1. one Pd atom replacing one Si atom 4.5 Å under the Si-terminated (111) face of CoSi2: BEEF-vdW on rescaled rev-vdW-DF2 geometries (remark: the same calculation in rev-vdW-DF2 missed its lab check on pure metals; the thin clean slab is slightly more stable with its upper planes slid) Pd_Si defect formation energy with chemical potentials from solid Pd and solid Si 0.87 eV, segregation energy E_seg with respect to the same type of site at a depth of 6.1 Å (negative if this site is favoured) -0.01 eV